{"compound": "CaTa2O6", "space_group": "Imm2", "method": "r2SCAN+D3(BJ)", "mean electronic dielectric constant ε∞": 4.848, "zero-frequency electronic refractive index (directional average)": 2.202}
{"compound": "AgAlTe2", "space_group": "I-42d", "system": "(110) biaxial strain, ε = +0.8%", "method": "DFT-PBEsol", "remark": "doubtful", "mean electronic dielectric constant ε∞": 9.153, "zero-frequency electronic refractive index (directional average)": 3.026}
{"compound": "SrScInO4", "space_group": "Cmc2_1", "method": "DFT (r2SCAN)", "mean electronic dielectric constant ε∞": 4.181, "zero-frequency electronic refractive index (directional average)": 2.045}
{"compound": "BaSr2CaSe4", "space_group": "P2/m", "method": "DFT (r2SCAN)", "mean electronic dielectric constant ε∞": 4.832, "zero-frequency electronic refractive index (directional average)": 2.198}